Calculated properties

RPBE//rev-vdW-DF2 predicts that RuCl(CO)(ads) → Ru(CO)(ads) + Cl(ads) on the Ru(0001) surface has an energy barrier for the surface reaction from the adsorbed initial state of 0.41 eV.